Calculated properties

Calculations on Ti₂TaNbCo₁₂ [I4/mmm] with DFT-r2SCAN yield an electronic DOS in a window of about ±0.4 eV centered on the Fermi energy of 0.934 states/eV per atom.
Calculations on Ga substituting for Zn (site 2 of 2) in CdZnS2 [R3m] (1 in 8) with DFT-r2SCAN (remark: doubtful) yield a substitution energy E_sub of 1.55 eV.